Simulation summary

Q: What does r2SCAN meta-GGA give for a Si-site vacancy close to the SiO2/Si0.75Ge0.25(001) interface with relaxed Si0.75Ge0.25 (z = 7.9 Å into Si0.75Ge0.25, with z = 0 at interface 1, site surrounded by 1 Ge and 3 Si nearest neighbours) (remark: one site in one model; the defect moves or rebonds away from this site; the same calculation in HSE06 missed its lab check)?
A: The ε(0/-1) − E_VBM, Si0.75Ge0.25 is 0.24 eV and the ε(-1/-2) − E_VBM, Si0.75Ge0.25 is 0.52 eV.